Calculated properties

When Li₂MgTiO₄ [I4̄m2] is calculated with DFT (r2SCAN), the electron DOS effective mass is 2.2 m₀, the CB effective density of states at 300 K is 8e+19 per cm³, the energy difference between the first and second conduction bands is 1.15 eV, the hole effective mass mh* is 1.7 m₀, the valence-band density-of-states effective mass is 3.6 m₀ and the Nv at 300 K is 1.7e+20 per cm³. We ran r²SCAN+rVV10 on C6H5F3N2OS [Pnma] and found that its electron occupation of the 2p subshell per nitrogen atom is 3.4, its VBM-referenced center of mass of the occupied N 2p partial DOS is -6.52 eV, its electron occupation of the 3p subshell per sulfur atom is 4.4, its VBM-referenced center of mass of the occupied S 3p partial DOS is -1.14 eV, its electron occupation of the 2p subshell per fluorine atom is 5.1 and its VBM-referenced center of mass of the occupied F 2p partial DOS is -6.58 eV. We ran r²SCAN+rVV10 on Cu₃(TeO₃)₂Cl₂ [C2/m] and found that its atomic volume is 16.5 A^3/atom. We ran r²SCAN+rVV10 on AgTcBr₅ [C2/c] and found that its ΔE to next VB (same spin) is 0.16 eV. When Y₂Pd₇Al₁₂ [P6̄] is calculated with DFT (r2SCAN), the imaginary part of the dielectric constant due to interband transitions at 3 eV is 14 and the imaginary part of the dielectric constant due to interband transitions at 5 eV is 6.8. We ran r²SCAN shifted to the HSE06 gap on K₅InMo₄O₁₆ [C2/c] and found that its refractive index in the long-wavelength limit is 1.85, its high-frequency dielectric constant is 3.43, its refractive index at 589 nm is 1.89, its Δn(λ → ∞) is 0.047, its birefringence (λ = 589 nm) is 0.051 and its Abbe number Vd is 32. When Ba₂IrGe₂ [C2/m] is calculated with DFT (r2SCAN), the stiffness coefficient c46 is 3.2 GPa. We ran DFT (r2SCAN) on Rh₃BiH [Pm3̄m] and found that its real permittivity ε′ at 633 nm is 23 and its imaginary part of the relative permittivity at 633 nm is 69. We ran r²SCAN + SOC on Sr₂NbN₃ [Cmc2₁] and found that its r2SCAN-calculated gap including spin-orbit effects is 2.78 eV. We ran r²SCAN+U on Sr₁₆V₁₂O₃₉ [P1] and found that its effective mass of electrons is 0.69 m₀. When MoCrC [P2₁/c] is calculated with DFT (r2SCAN), the avg. Bader vol. (Mo) is 14.2 Å^3, the avg. Bader vol. (Cr) is 10.5 Å^3 and the avg. Bader vol. (C) is 9.9 Å^3. We ran DFT (r2SCAN) on AgWO₄ [P2/c] and found that its Ag spin moment magnitude (with SOC) is 0.40 Bohr magnetons. We ran DFT (r2SCAN) on Sr₂B₂O₅ [P2₁/c] and found that its average Sr Bader charge is 1.66 e, its average B Bader charge is 2.40 e and its average O Bader charge is -1.62 e. When Nb₄P₂S₂₁ [C2] is calculated with r²SCAN+rVV10, the electron occupation of the 4d subshell per niobium atom is 4.0, the VBM-referenced center of mass of the occupied Nb 4d partial DOS is -3.12 eV, the electron occupation of the 3p subshell per phosphorus atom is 2.8, the electron occupation of the 3p subshell per sulfur atom is 4.3 and the VBM-referenced center of mass of the occupied S 3p partial DOS is -3.72 eV. We ran r²SCAN+rVV10 on C9H12N2O2S [P21] and found that its electric field gradient Vzz at S is 3.41 ×10²¹ V/m², its asymmetry parameter of the electric field gradient at S is 0.38, its S quadrupolar coupling constant CQ (absolute value) is 5.73 MHz and its highest ν_NQR(S) is 2.93 MHz. When DyYN₂ [P4/mmm] is calculated with DFT (r2SCAN) (remark: 4f levels left out), the theoretical minimum direct energy gap is 0.47 eV. We ran DFT (r2SCAN) on Y₂HfIr₄Ge₃ [P4̄m2] and found that its electron occupation of the 4s subshell per germanium atom is 1.3, its centre of gravity of the occupied Ge 4s states with respect to the Fermi energy is -9.81 eV, its electron occupation of the 4p subshell per germanium atom is 2.9 and its centre of gravity of the occupied Ge 4p states with respect to the Fermi energy is -4.16 eV. We ran r²SCAN+rVV10 on RbTlS₅ [Cm] and found that its formation energy from the elements is -0.45 eV per atom. We ran DFT (r2SCAN) on NaRuP2O7 [C2] and found that its net magnetization is 0.09 μB/atom. We ran DFT (r2SCAN) on Ti₆CrIr₅ [Cmmm] and found that its DOS at the Fermi level (SOC included) is 0.60 per eV per atom and its cohesive energy per atom with spin-orbit coupling (SOC) is 6.10 eV per atom. We ran r²SCAN+rVV10 on RbAgS [P63/mmc] and found that its effective mass of electrons is 0.16 m₀. When Ta₂Nb₅Fe [Pbam] is calculated with DFT (r2SCAN), the net magnetization is 0.00 μB/atom. We ran DFT (r2SCAN) on La₂Mg₄NiIr [Amm2] and found that its bare intraband plasma frequency ħω_p is 2.99 eV, its lowest of the three principal unscreened plasma energies is 2.10 eV, its energy of the lowest plasmon mode is 11.89 eV, its localized surface plasmon resonance quality factor −ε1/ε2 at 633 nm is 0.05, its solar absorptivity of the opaque material is 41 % and its light transmittance τv of a 10 nm layer is 23 %. We ran DFT (r2SCAN) on CaHfPd6 [P4/mmm] and found that its shear modulus of elasticity is 56.9 GPa, its Young's modulus E is 150 GPa, its ν is 0.32, its density ρ is 10.8 g/cm3, its bulk modulus is 138 GPa and its universal elastic anisotropy (AU) is 0.56. When Sr₄Ti₃NbO₁₂ [Im3̄m] is calculated with r²SCAN+U, the DOS at the Fermi level is 0.21 per eV per atom. We ran DFT (r2SCAN) on UFeGa [P6̄2m] and found that its electron occupation of the 6d subshell per uranium atom is 3.0, its centre of gravity of the occupied U 6d states with respect to the Fermi energy is -2.58 eV, its electron occupation of the 5f subshell per uranium atom is 2.9, its centre of gravity of the occupied U 5f states with respect to the Fermi energy is -0.74 eV, its electron occupation of the 3d subshell per iron atom is 6.7 and its centre of gravity of the occupied Fe 3d states with respect to the Fermi energy is -2.31 eV. When Rb₃Nd₂TbS₆ [C2/m] is calculated with r²SCAN+rVV10, the electron occupation of the 4p subshell per rubidium atom is 6.0, the VBM-referenced center of mass of the occupied Rb 4p partial DOS is -9.99 eV, the electron occupation of the 5d subshell per neodymium atom is 1.8, the electron occupation of the 5d subshell per terbium atom is 1.8, the electron occupation of the 3p subshell per sulfur atom is 4.9 and the VBM-referenced center of mass of the occupied S 3p partial DOS is -1.27 eV. When VMo₈ [I4/mmm] is calculated with DFT (r2SCAN), the electric field gradient Vzz at V is 0.09 ×10²¹ V/m², the asymmetry parameter of the electric field gradient at V is 0.00, the V quadrupolar coupling constant CQ (absolute value) is 0.114 MHz and the highest ν_NQR(V) is 0.024 MHz. When LaPaN₂Te [I4mm] is calculated with r²SCAN shifted to the HSE06 gap + SOC, the theoretical excess of the optical onset over the energy gap is 0.13 eV, the lowest photon energy with direct absorption coefficient α_dir ≥ 10 μm⁻¹ is 2.33 eV, the α_direct at λ = 589 nm is 6.9 per μm and the photovoltaic efficiency limit of a 0.5 μm film from direct optical transitions is 24.5 %. We ran r²SCAN+rVV10 on Sr₂YGeSe₅ [Cmc2₁] and found that its formation energy from the elements is -1.74 eV per atom. We ran hybrid DFT (HSE06) on Rb₂Sc₂PaS₆ [C2/m] and found that its theoretical minimum direct energy gap is 1.66 eV. We ran DFT (r2SCAN) on Er₅Ir₄Si₁₀ [P4/mbm] and found that its bulk resistivity times mean free path along the axis where the product is largest is 47.3 ×10⁻¹⁶ Ω m².